DFT results

MgWMo2N6 (R3m, no. 160)
functional: r²SCAN
net magnetic moment μ: 0.00 μB/atom

RbNaMgSb (P4/nmm, no. 129)
functional: r²SCAN
optical transmission window width above the lowest-energy plasmon: 0.00 eV
width of the energy window where the principal components of Re ε differ in sign: 0.69 eV
chroma √(a*² + b*²): 15
perceptual lightness L*: 55
a* (CIE 1976 L*a*b*): -15
b* component in CIE L*a*b* color space: -1